Rb2ZrClI3Br2 in Cm, under uniaxial strain of +3% in the [001] direction, other dimensions fixed; r²SCAN; energy relative to the unstrained structure: 2.014 meV/atom; longitudinal stress in uniaxial tension (+) or compression (−): 0.513 GPa